CaAgZnSi₂ (space group No. 119) | mBEEF | DOS within ~0.2 eV of EF 0.190 states/eV per atom
Y2AlSi2 (space group Immm), -0.5% biaxial strain in the (001) plane | HISS | DOS within ~0.2 eV of EF 0.331 states/eV per atom | strain energy 0.611 meV/atom | half-trace of the in-plane stress tensor (compression negative) -0.988 GPa
CaAuZn₂Ge (space group No. 107) | HISS | DOS within ~0.2 eV of EF 0.254 states/eV per atom
TiZr₂V (space group No. 216), at the lattice parameters of TiNb₂V | OFR2 | DOS within ~0.2 eV of EF 1.700 states/eV per atom | average vF 3.309 10⁵ m/s
rock-salt ZrN (space group Fm-3m), -2.4% biaxial strain in the (111) plane, other dimensions held | DFT (PBEsol) | DOS within ~0.2 eV of EF 0.306 states/eV per atom | average vF 10.61 10⁵ m/s | strain energy 27.05 meV/atom | half-trace of the in-plane stress tensor (compression negative) -16.32 GPa
CaHfP (space group No. 129) | r²SCAN+rVV10 | DOS within ~0.2 eV of EF 0.289 states/eV per atom
V2Zn5Fe (space group C222) | HSE12s (remark: doubtful: the cell isn't fully relaxed) | DOS within ~0.2 eV of EF 0.338 states/eV per atom | spin polarization P close to the Fermi level -1.71 % | largest atomic spin magnetic moment 3.137 Bohr magnetons
TaW3 (space group P4/nmm) | vdW-DF3-opt1 | DOS within ~0.2 eV of EF 0.319 states/eV per atom
NiAlAs (space group No. 216), at the lattice parameters of NiAlP | r2SCAN meta-GGA | DOS within ~0.2 eV of EF 0.168 states/eV per atom | average vF 5.474 10⁵ m/s | largest atomic spin magnetic moment 0.000 Bohr magnetons
Pd₃Zn (space group No. 221), ε_biax = +1.5% in the (001) plane | HSE06 hybrid DFT | DOS within ~0.2 eV of EF 0.726 states/eV per atom | average vF 4.520 10⁵ m/s | strain energy -1.109 meV/atom | half-trace of the in-plane stress tensor (compression negative) -0.400 GPa
TiTe₂ (space group No. 186) | DFT-LDA | DOS within ~0.2 eV of EF 0.498 states/eV per atom
Zr₂LiAu (space group No. 123) | MS-PBEl | DOS within ~0.2 eV of EF 1.044 states/eV per atom | average vF 3.763 10⁵ m/s
PtTe2 (space group P-3m1), +1.5% shear strain between [1-100] and [11-20] | r²SCAN+SOC | DOS within ~0.2 eV of EF 0.388 states/eV per atom | average vF 4.853 10⁵ m/s | strain energy 0.892 meV/atom | τ_shear 0.730 GPa
MgCuZn₂ (space group No. 194) | DFT (PBEsol) | DOS within ~0.2 eV of EF 0.230 states/eV per atom | Hill shear modulus 38.18 GPa | Hill Young's modulus EH 99.22 GPa | elastic modulus C11 142.2 GPa | elastic modulus C12 93.27 GPa | elastic modulus C13 36.57 GPa
HfTi₂Ga₃ (space group No. 164) | HSE06 hybrid DFT | DOS within ~0.2 eV of EF 0.606 states/eV per atom
BaMgCu (space group No. 129), at the lattice parameters of BaMgAu | HISS (remark: doubtful: it relaxed to a cell whose proportions differ from the given one's by over 8%) | DOS within ~0.2 eV of EF 0.738 states/eV per atom
Fe₂CrCSn (space group No. 123), uniaxial strain ∥ [001]: +3% | r2SCAN meta-GGA | DOS within ~0.2 eV of EF 0.682 states/eV per atom | spin polarization P close to the Fermi level -10.27 % | largest atomic spin magnetic moment 2.504 Bohr magnetons | uniaxial tensile stress (negative in compression) 5.731 GPa
HfPtCuZn (space group No. 216) | HSE06 hybrid DFT | DOS within ~0.2 eV of EF 0.467 states/eV per atom | average vF 5.726 10⁵ m/s | Hill shear modulus 27.83 GPa | Hill Young's modulus EH 78.86 GPa | elastic modulus C11 177.9 GPa | elastic modulus C12 148.2 GPa
β-TiBr₃, under an applied pressure of 1 GPa | DFT-LDA (remark: doubtful: the average over energy may be far from the value at the Fermi level itself, and can even change the other way) | DOS within ~0.2 eV of EF 1.139 states/eV per atom
Y₅RuAl₄ (space group No. 123), at the lattice parameters of Sc₅RuAl₄ | HSE06 hybrid DFT | DOS within ~0.2 eV of EF 0.221 states/eV per atom
Cu₂GeTe₃ (space group No. 44), ε_biax = -2% in the (010) plane | PBEsol+D3(BJ) | DOS within ~0.2 eV of EF 0.176 states/eV per atom
Ni2Si3 (space group P63/mmc) | DFT-LDA | DOS within ~0.2 eV of EF 0.269 states/eV per atom
LaAu₄Ag₂ (space group No. 139) | HSE06 hybrid DFT | DOS within ~0.2 eV of EF 0.429 states/eV per atom
SrMg₂PtGa (space group No. 107) | r2SCAN meta-GGA | DOS within ~0.2 eV of EF 0.504 states/eV per atom | orientationally averaged unscreened plasma frequency 5.464 eV | basal-plane Drude plasma energy ħω_p 5.244 eV | intraband plasma energy for polarisation parallel to the c axis 5.878 eV | ⟨ρλ⟩ (orientational average) 12.70 10⁻¹⁶ Ω m² | resistivity–mean free path product in the basal plane 12.94 10⁻¹⁶ Ω m²
YRu₂Ga₂C (space group No. 123) | DFT-LDA | DOS within ~0.2 eV of EF 0.510 states/eV per atom
MgLaIrGe₂ (space group No. 119) | DFT-LDA | DOS within ~0.2 eV of EF 0.462 states/eV per atom
Ti₂PtAl₃ (space group No. 65) | r²SCAN+SOC | DOS within ~0.2 eV of EF 0.598 states/eV per atom
Sc₃Pd₂Zn₃ (space group No. 189) | HSE06 hybrid DFT | DOS within ~0.2 eV of EF 0.545 states/eV per atom
MnPd₂ (space group No. 71) | OFR2 (remark: not the ground state) | DOS within ~0.2 eV of EF 0.589 states/eV per atom | average vF 4.767 10⁵ m/s | spin polarization P close to the Fermi level -9.91 % | largest atomic spin magnetic moment 3.971 Bohr magnetons; vs observed: MnPd2 (orthorhombic, Pnma): ordered moment 4 μB (powder, for Mn, sample with 32 at% Mn, neutron diffraction)
HfIrAuIn (space group No. 216), at the lattice parameters of HfIrCuIn | rMS-RPBEl | DOS within ~0.2 eV of EF 0.500 states/eV per atom | average vF 5.597 10⁵ m/s
Ti2Pd3Ag (space group P4mm), on the lattice of Hf2Pd3Ag | rev-vdW-DF2 | DOS within ~0.2 eV of EF 0.512 states/eV per atom
Zr3PtRh2Zn3 (space group P-62m), on the lattice of Zr3PtNi2Zn3 | DFT (PBEsol) | DOS within ~0.2 eV of EF 0.653 states/eV per atom